Computed values

compound & symmetry & method & VB1–VB2 splitting [eV] \\
\hline
tetragonal dysprosium oxytelluride & I4/mmm, No. 139 & r2SCAN & 1.45 \\
monoclinic GaCa5Br5 & C2/m, No. 12 & r²SCAN+rVV10 & 0.00 \\
Y2S3 & Ia-3 & r²SCAN+rVV10 & 0.00 \\
cubic ZnPbRb2F6 & Fm-3m, No. 225 & r2SCAN & 1.36 \\
monoclinic C5H10F2N2 & C2/c, No. 15 & r²SCAN+rVV10 & 0.08 \\
Cs2CuVS4 & Fddd & r²SCAN+rVV10 & 0.00 \\
hexagonal PrLaH2Cl4 & P-6m2, No. 187 & r²SCAN+rVV10 & 0.18 \\
Cs2Be2AsP & Cm & r²SCAN+rVV10 & 0.33 \\
monoclinic NaB3SeO7 & P21/c, No. 14 & r2SCAN & 0.00 \\
KSeH & R3m & r²SCAN+rVV10 & 0.00 \\
monoclinic Cs6H3ClF2 & C2/m, No. 12 & r²SCAN+rVV10 & 0.00 \\
triclinic C26H48N2O4 & P-1, No. 2 & r²SCAN+rVV10 & 0.02 \\
orthorhombic Pb2BaTe3 & Immm, No. 71 & r²SCAN+rVV10 & 0.15 \\
In2S3 & Imm2 & r²SCAN+rVV10 & 0.70 \\
orthorhombic KSb3O4Cl2 & Amm2, No. 38 & r2SCAN & 0.24 \\
Ba2Pd(OH)6 & P21/c & r2SCAN & 0.00 \\
orthorhombic LiRb2GeBr5 & Cmc21, No. 36 & r²SCAN+rVV10 & 0.05 \\
trigonal rubidium aluminium sulfate & P-3m1, No. 164 & r2SCAN & 0.00 \\
hexagonal Al2Cs3F9 & P63/mmc, No. 194 & r2SCAN & 0.00 \\
CsLi2HoI6 & R-3 & r²SCAN+rVV10 & 0.00 \\
triclinic C16H22La2O14P4 & P-1, No. 2 & r²SCAN+rVV10 & 0.18 \\
orthorhombic SnCa7N6 & Ibam, No. 72 & r2SCAN & 0.00 \\
FrKTe5 & Cm & r²SCAN+rVV10 & 0.77 \\
CH4N6 & P21/c & r²SCAN+rVV10 & 0.00 \\